Computed values

With DFT (PBEsol), we obtain for the point defect Sc_Ti (11-fold site) in Ti2Si3 (titanium silicide) in Fmmm, #69 (1 in every 12 substituted) a substitution energy of -0.22 eV.